Relaxed structures from a DFT study of W substituting for Cu at the coincidence interface of Al-terminated θ-CuAl2(001) with TiN(001)

They can include metastable forms and reference structures, such as a clean host or a free molecule. Learned potentials proposed many of the starting structures, and made any amorphous part.

A periodic cell (Al48Cu23N32Ti32W), relaxed in r2SCAN with the first 28 atoms held:
136
Lattice="6.0007 6.0007 0 -6.0007 6.0007 0 0 0 23.5933" pbc="T T T"
N 0.002 0.001 19.098
Ti 1.493 1.511 19.114
N -2.999 3.001 19.098
N 0.002 3.002 19.076
N 3.002 3.002 19.098
Ti -4.49 4.511 19.114
Ti -1.49 4.492 19.114
Ti 1.511 4.511 19.114
N -2.999 6.002 19.076
N 0.002 6.002 19.098
N 3.002 6.002 19.076
Ti -1.508 7.493 19.114
Ti 1.493 7.511 19.114
Ti 4.493 7.493 19.114
N 0.002 9.002 19.076
Ti -1.49 10.494 19.114
Cu 0.002 0.001 21.013
Cu -2.999 3.001 21.013
Cu 3.002 3.002 21.013
Cu 0.002 6.002 21.013
Al 0.997 2.007 22.212
Al -0.994 3.996 22.212
Al -3.994 5.007 22.212
Al 2.007 5.007 22.212
Al -2.004 6.997 22.212
Al 3.997 6.997 22.212
Al 0.997 8.007 22.212
Al -0.994 9.998 22.212
Al -0.95 2.046 1.012
Al 0.951 3.959 0.985
Al -2.043 5.047 1.007
Al 3.959 5.05 0.987
Al -3.953 6.955 0.985
Al 2.046 6.955 1.009
Al -0.949 8.044 0.986
Al 0.951 9.956 1.012
Cu 0.002 0.002 2.189
Cu 3.002 3.002 2.187
Cu 0 6.001 2.187
Cu -3 3 2.25
Al 0.96 2.024 3.355
Al -0.948 3.968 3.416
Al 2.023 5.04 3.355
Al -3.964 5.051 3.416
Al 3.964 6.946 3.415
Al -2.025 6.962 3.354
Al 0.947 8.034 3.416
Al -0.959 9.98 3.355
Cu 3 3 4.545
Cu 0 0 4.594
Cu -3.001 3 4.638
Cu -0.002 6.001 4.591
Al 0.931 3.969 5.742
Al 3.966 5.066 5.739
Al -3.969 6.936 5.743
Al -0.932 8.034 5.742
Al -0.933 2.048 5.819
Al -2.05 5.064 5.815
Al 2.044 6.936 5.814
Al 0.93 9.95 5.817
Cu 2.999 3.001 6.879
Cu -0.003 6 7.037
Cu 5.999 5.998 7.039
Cu 2.999 9 7.03
Al 0.938 2.049 8.1
Al -0.994 3.998 8.149
Al -3.996 5.011 8.146
Al 2.045 5.061 8.101
Al -2.048 6.943 8.101
Al 3.992 6.99 8.146
Al 0.994 7.998 8.148
Al -0.944 9.95 8.103
W 2.997 2.999 9.441
Cu -0.004 5.999 9.573
Cu 5.996 6.003 9.57
Cu 2.993 9 9.562
Al -1.464 1.539 10.793
Al -1.548 4.547 10.79
Al 1.486 4.483 10.801
Al 4.472 4.517 10.799
Al -4.496 7.502 10.803
Al -1.495 7.518 10.8
Al 1.528 7.462 10.793
Al 1.452 10.466 10.792
N -1.506 1.505 12.767
N 1.494 1.5 12.768
Ti 2.999 3.001 12.787
N -1.506 4.5 12.766
N 1.493 4.504 12.767
N 4.498 4.506 12.767
Ti -0.007 6.003 12.835
Ti 5.998 6.001 12.836
N -1.502 7.502 12.767
N 1.498 7.504 12.768
N 1.497 10.502 12.766
Ti -3.004 3.004 12.855
Ti -0.035 3.006 12.875
Ti -3.002 5.975 12.873
Ti 2.996 6.033 12.875
Ti 0.024 9 12.874
N -0.001 0.002 14.894
Ti -1.497 1.497 14.888
Ti 1.508 1.515 14.886
N -3.002 3.002 14.909
N -0.001 3.001 14.902
N 2.998 3.002 14.889
Ti -4.507 4.509 14.889
Ti -1.499 4.505 14.888
Ti 1.514 4.487 14.886
Ti 4.485 4.491 14.886
N -3.002 6.002 14.901
N -0.001 6.002 14.894
N 2.998 6.001 14.902
Ti -1.52 7.516 14.886
Ti 1.495 7.497 14.89
N -0.003 9.002 14.901
N 1.498 1.503 17.044
Ti -0.005 3.003 17.001
N -4.5 4.504 17.043
N -1.498 4.501 17.044
N 1.501 4.504 17.044
Ti -5.998 6 17.016
Ti -2.997 5.995 17.002
Ti -0.001 6.002 17.017
Ti 3 6.007 17
N -1.502 7.501 17.043
N 1.498 7.504 17.044
N 4.499 7.5 17.044
Ti -2.997 8.999 17.01
Ti 0.006 9.001 17.001
Ti 2.998 9.002 17.018
N -1.498 10.502 17.044
Cu 0.001 0.002 23.399
Cu -3 3.001 23.44
Cu 3.001 3.003 23.403
Cu 0.001 6.002 23.398

A slab (Al48Cu23N32Ti32W), relaxed in r2SCAN with the first 28 atoms held:
136
Lattice="6.0007 6.0007 0 -6.0007 6.0007 0 0 0 34.26" pbc="T T F"
N 0.001 3.001 12.831
N -2.999 6.002 12.831
N 3.002 6.001 12.831
N 0.001 9.002 12.831
N 0.001 0.001 12.852
Ti 1.492 1.51 12.868
N -2.999 3.001 12.852
N 3.002 3.001 12.852
Ti -4.491 4.51 12.868
Ti -1.49 4.492 12.868
Ti 1.51 4.51 12.868
N 0.001 6.001 12.852
Ti -1.508 7.493 12.868
Ti 1.492 7.511 12.868
Ti 4.493 7.492 12.868
Ti -1.49 10.493 12.868
Cu 0.001 0.001 14.768
Cu -2.999 3.001 14.768
Cu 3.002 3.001 14.768
Cu 0.001 6.001 14.768
Al 0.996 2.006 15.966
Al -0.994 3.996 15.966
Al -3.994 5.006 15.966
Al 2.007 5.006 15.966
Al -2.004 6.997 15.966
Al 3.997 6.996 15.966
Al 0.996 8.007 15.966
Al -0.994 9.997 15.966
N -1.499 1.501 6.492
N 1.501 1.501 6.493
N -4.5 4.501 6.492
N -1.499 4.501 6.493
N 1.501 4.501 6.492
N 4.502 4.501 6.493
N -1.499 7.502 6.492
N 1.501 7.501 6.493
Ti 0.001 0 6.656
Ti -2.999 3.001 6.655
Ti 0.001 3.001 6.654
Ti 3.001 3.001 6.656
Ti -3 6.002 6.654
Ti 0.001 6.001 6.655
Ti 3.001 6.001 6.654
Ti 0.001 9.002 6.654
N 0.001 0.001 8.642
N -2.999 3.001 8.643
N 0.001 3.001 8.631
N 3.001 3.001 8.643
N -2.999 6.001 8.631
N 0.001 6.001 8.644
N 3.001 6.001 8.631
N 0.001 9.002 8.63
Ti -1.5 1.501 8.662
Ti 1.501 1.501 8.662
Ti -4.498 4.501 8.662
Ti -1.5 4.5 8.661
Ti 1.501 4.502 8.662
Ti -1.499 7.5 8.662
Ti 1.501 7.503 8.661
Ti -1.499 10.501 8.662
Ti 0.001 3.001 10.745
Ti -2.999 6.001 10.745
Ti 3.002 6.001 10.745
Ti 0.001 9.002 10.744
Ti 0 0 10.752
N 1.5 1.502 10.803
Ti -2.999 3 10.752
Ti 3.001 3.002 10.751
N -4.498 4.503 10.803
N -1.497 4.499 10.802
N 1.503 4.503 10.803
Ti 0.002 6.001 10.752
N -1.501 7.5 10.803
N 1.5 7.503 10.802
N 4.5 7.5 10.803
N -1.497 10.5 10.803
Cu -2.998 3.004 17.187
Cu 0.007 6 17.163
Cu -2.999 8.999 17.173
Cu -0.001 12 17.17
Al -3.963 6.959 18.349
Al -0.954 2.042 18.362
Al 0.956 3.955 18.35
Al 3.96 5.04 18.352
Al -2.041 5.053 18.353
Al 2.051 6.954 18.357
Al -0.954 8.037 18.358
Al 0.944 9.951 18.356
Cu -3.003 3.009 19.583
Cu 0.009 5.995 19.554
Cu 5.997 5.998 19.566
Cu -3.002 8.996 19.572
Al 0.952 2.025 20.739
Al -0.94 3.963 20.745
Al 2.039 5.031 20.74
Al -2.02 6.95 20.735
Al -0.963 9.96 20.735
Al -3.965 5.058 20.753
Al 3.953 6.962 20.759
Al 0.962 8.034 20.755
Cu -2.993 3.028 21.965
Cu 0.027 5.983 21.954
Cu 5.98 5.99 21.957
Cu -3.012 8.985 21.956
Al 3.93 5.033 23.144
Al -3.979 6.915 23.124
Al 2.061 6.974 23.147
Al -0.908 8.051 23.062
Al -0.976 2.04 23.181
Al 0.944 3.946 23.158
Al -1.999 5.05 23.153
Al 0.94 9.962 23.159
Cu -3.024 8.952 24.336
Cu -2.991 3.055 24.359
Cu 0.084 5.989 24.387
Cu 5.93 5.995 24.357
Al -1.965 6.928 25.287
Al 0.868 2.027 25.541
Al -4.104 5.068 25.514
Al 3.843 6.995 25.517
Al 1.006 8.079 25.476
Al -0.982 4.075 25.646
Al 2.048 4.907 25.6
Al -1.032 9.918 25.561
Cu -3.003 3.251 26.841
Cu 5.778 5.978 26.796
Cu 0.038 6.044 26.939
W -2.967 8.647 26.987
Al -2.415 5.89 27.675
Al 0.85 3.82 27.796
Al 3.7 5.018 27.824
Al 2.041 7.188 27.881
Al -0.539 8.364 27.879
Al -1.295 1.901 27.969
Al 1.221 10.389 28.116
Al -4.693 7.18 28.241

A slab (Al48Cu23N32Ti32W), relaxed in r2SCAN with the first 28 atoms held:
136
Lattice="6.0007 6.0007 0 -6.0007 6.0007 0 0 0 34.26" pbc="T T F"
N 0.001 3.001 12.831
N -2.999 6.002 12.831
N 3.002 6.001 12.831
N 0.001 9.002 12.831
N 0.001 0.001 12.852
Ti 1.492 1.51 12.868
N -2.999 3.001 12.852
N 3.002 3.001 12.852
Ti -4.491 4.51 12.868
Ti -1.49 4.492 12.868
Ti 1.51 4.51 12.868
N 0.001 6.001 12.852
Ti -1.508 7.493 12.868
Ti 1.492 7.511 12.868
Ti 4.493 7.492 12.868
Ti -1.49 10.493 12.868
Cu 0.001 0.001 14.768
Cu -2.999 3.001 14.768
Cu 3.002 3.001 14.768
Cu 0.001 6.001 14.768
Al 0.996 2.006 15.966
Al -0.994 3.996 15.966
Al -3.994 5.006 15.966
Al 2.007 5.006 15.966
Al -2.004 6.997 15.966
Al 3.997 6.996 15.966
Al 0.996 8.007 15.966
Al -0.994 9.997 15.966
N -1.499 1.501 6.492
N 1.501 1.501 6.494
N -4.499 4.501 6.492
N -1.499 4.501 6.493
N 1.501 4.501 6.493
N 4.502 4.501 6.494
N -1.499 7.502 6.492
N 1.501 7.502 6.493
Ti 0.001 0.001 6.657
Ti -3 3.001 6.655
Ti 0.001 3.001 6.654
Ti 3.001 3.001 6.656
Ti -2.999 6.001 6.654
Ti 0.001 6.002 6.656
Ti 3.001 6.001 6.654
Ti 0.001 9.002 6.654
N 0.001 0.001 8.644
N -2.999 3.001 8.642
N 0.001 3.001 8.631
N 3.001 3.001 8.643
N -2.999 6.001 8.631
N 0.001 6.001 8.644
N 3.001 6.002 8.631
N 0.001 9.002 8.631
Ti -1.5 1.501 8.662
Ti 1.501 1.501 8.663
Ti -4.499 4.501 8.662
Ti -1.499 4.5 8.661
Ti 1.501 4.503 8.662
Ti 4.502 4.501 8.663
Ti -1.499 7.5 8.662
Ti 1.501 7.502 8.661
Ti 0.001 0.001 10.75
Ti 0.001 3.001 10.745
Ti -2.999 6.001 10.745
Ti 3.001 6.002 10.745
Ti 0.001 9.002 10.744
N 1.5 1.503 10.804
Ti -2.999 3.001 10.753
Ti 3.001 3.001 10.751
N -4.498 4.503 10.803
N -1.498 4.499 10.802
N 1.503 4.503 10.803
Ti 0.001 6.001 10.752
N -1.501 7.5 10.803
N 1.5 7.503 10.802
N 4.5 7.5 10.803
N -1.497 10.5 10.803
Cu 0.002 0 17.164
Cu -2.999 3.001 17.181
Cu 3.002 3.001 17.184
Cu 0.002 6.001 17.165
Al -2.041 5.054 18.348
Al 2.044 6.948 18.348
Al -0.941 2.044 18.353
Al 0.954 3.962 18.359
Al 3.963 5.043 18.36
Al -3.96 6.96 18.36
Al -0.952 8.041 18.359
Al 0.944 9.958 18.353
Cu 0.001 0.001 19.561
Cu -2.999 3.001 19.558
Cu 3.002 3.001 19.592
Cu 0.001 6.002 19.559
Al 0.959 2.027 20.749
Al -0.942 3.97 20.741
Al -3.963 5.059 20.738
Al 3.966 6.944 20.738
Al 0.945 8.033 20.741
Al -0.956 9.976 20.749
Al 2.027 5.042 20.75
Al -2.025 6.961 20.75
Cu -2.999 3.001 21.902
Cu 0.002 0.001 21.97
Cu 3.002 3.001 21.974
Cu 0.001 6.002 21.969
Al -0.921 2.049 23.139
Al -2.044 5.075 23.133
Al 2.047 6.927 23.134
Al 0.924 9.954 23.139
Al 0.961 3.976 23.169
Al 3.974 5.041 23.166
Al -3.971 6.961 23.166
Al -0.958 8.028 23.169
Cu -2.999 3.001 24.22
Cu 0.001 0.001 24.402
Cu 3.002 3.001 24.363
Cu 0.001 6.002 24.402
Al -0.973 3.964 25.454
Al -3.959 5.029 25.454
Al 3.962 6.973 25.454
Al 0.975 8.04 25.454
Al 0.979 2.014 25.59
Al 2.016 5.028 25.593
Al -2.014 6.975 25.592
Al -0.976 9.989 25.59
Cu -2.999 3.001 26.587
Cu 0.001 0.001 26.919
Cu 0.001 6.002 26.923
W 3.001 3.001 27.005
Al 0.731 3.722 27.913
Al 3.735 5.262 27.913
Al -3.733 6.742 27.914
Al -0.729 8.281 27.913
Al -1.333 1.854 27.982
Al -1.859 4.675 27.975
Al 1.861 7.329 27.976
Al 1.335 10.149 27.982

A slab (Al48Cu23N32Ti32W, net moment 0.8 μB), relaxed in r2SCAN with the first 28 atoms held:
136
Lattice="6.0007 6.0007 0 -6.0007 6.0007 0 0 0 34.26" pbc="T T F"
N 0.001 3.001 12.831
N -2.999 6.002 12.831
N 3.002 6.001 12.831
N 0.001 9.002 12.831
N 0.001 0.001 12.852
Ti 1.492 1.51 12.868
N -2.999 3.001 12.852
N 3.002 3.001 12.852
Ti -4.491 4.51 12.868
Ti -1.49 4.492 12.868
Ti 1.51 4.51 12.868
N 0.001 6.001 12.852
Ti -1.508 7.493 12.868
Ti 1.492 7.511 12.868
Ti 4.493 7.492 12.868
Ti -1.49 10.493 12.868
Cu 0.001 0.001 14.768
Cu -2.999 3.001 14.768
Cu 3.002 3.001 14.768
Cu 0.001 6.001 14.768
Al 0.996 2.006 15.966
Al -0.994 3.996 15.966
Al -3.994 5.006 15.966
Al 2.007 5.006 15.966
Al -2.004 6.997 15.966
Al 3.997 6.996 15.966
Al 0.996 8.007 15.966
Al -0.994 9.997 15.966
W -1.5 7.5 4.758
N -1.499 1.501 6.498
N 1.468 1.501 6.528
Ti 2.965 3.037 6.544
N -4.5 4.501 6.476
N -1.499 4.469 6.529
N 1.501 4.501 6.479
N 4.502 4.532 6.529
Ti 0.039 5.965 6.544
N 1.534 7.501 6.529
Ti -3.04 5.961 6.551
N -1.499 7.501 6.633
Ti 0.042 9.041 6.551
Ti -0.02 0.022 6.666
Ti -2.978 2.98 6.666
Ti -0.02 2.979 6.665
Ti 3.023 6.023 6.665
N 0 0.001 8.645
N -2.998 3 8.646
N 0 3 8.633
N 3 3.003 8.629
N -3.001 5.999 8.618
N 0.003 6 8.63
N 3.003 6.002 8.633
Ti -1.5 7.501 8.57
N 0.003 9.004 8.618
Ti -1.5 1.5 8.68
Ti -4.498 4.502 8.669
Ti -1.498 4.541 8.666
Ti 1.502 4.502 8.665
Ti -4.459 7.503 8.665
Ti 1.461 7.501 8.665
Ti -1.5 10.461 8.666
Ti -0.002 0.004 10.75
Ti -2.996 2.997 10.749
Ti -0.002 2.997 10.742
Ti 3.005 6.005 10.742
N 1.501 1.502 10.803
Ti 2.994 3.007 10.777
N -4.498 4.503 10.795
N -1.497 4.501 10.804
N 1.503 4.502 10.796
Ti -3.008 5.993 10.763
Ti 0.008 5.995 10.777
N -1.501 7.5 10.787
N 1.498 7.503 10.804
N 4.5 7.5 10.811
Ti 0.01 9.011 10.764
N -1.497 10.499 10.803
Cu 0.002 0.001 17.174
Cu -2.999 3.001 17.178
Cu 3.002 3.001 17.17
Cu 0.002 6.001 17.174
Al 0.954 3.955 18.347
Al 3.957 5.046 18.346
Al -3.953 6.958 18.346
Al -0.949 8.049 18.348
Al -0.954 2.047 18.361
Al -2.045 5.043 18.359
Al 2.049 6.961 18.359
Al 0.957 9.957 18.361
Cu 0.002 0.001 19.567
Cu -2.998 3.002 19.584
Cu 3.002 3.002 19.558
Cu 0.003 6.002 19.568
Al 0.963 2.04 20.734
Al -3.958 5.037 20.75
Al 2.041 5.039 20.73
Al -2.035 6.966 20.73
Al -0.959 9.964 20.733
Al -0.962 3.963 20.754
Al 3.964 6.968 20.753
Al 0.966 8.041 20.753
Cu 3.003 3.002 21.937
Cu -5.998 6.002 21.949
Cu -2.998 3.002 21.992
Cu 0.003 6.002 21.95
Al 0.959 3.954 23.132
Al 3.954 5.047 23.131
Al -3.948 6.958 23.132
Al -0.953 8.051 23.132
Al -0.966 2.045 23.172
Al -2.039 5.032 23.171
Al 2.045 6.972 23.171
Al 0.97 9.96 23.171
Cu 0.003 0.002 24.34
Cu 0.003 6.003 24.341
Cu -2.998 3.002 24.424
Cu 3.003 3.002 24.361
Al 0.941 2.082 25.412
Al 2.086 5.064 25.409
Al -2.08 6.941 25.409
Al -0.935 9.924 25.413
Al -0.96 3.995 25.565
Al -3.988 5.041 25.557
Al 3.993 6.964 25.558
Al 0.965 8.01 25.565
Cu 0.003 0.002 26.824
Cu 0.003 6.002 26.827
Cu -2.998 3.002 26.949
Al -0.743 2.178 27.729
Al 1.222 3.954 27.705
Al 3.962 4.776 27.712
Al -2.181 5.264 27.729
Al 2.187 6.741 27.729
Al -3.956 7.229 27.712
Al -1.215 8.051 27.705
Al 0.749 9.828 27.729
